Calculated properties

Within DFT (PBE), a (111) slab of Co3Fe (space group Pm-3m) (6.0 Å thin film) is found to have a net magnetization of 1.9 Bohr magnetons per atom. The (11-20) surface of NiAs-type CrTe (space group P63/mmc) (8.1 Å film) was studied in HSE06 hybrid DFT, where its net magnetization equals 2.0 Bohr magnetons per atom.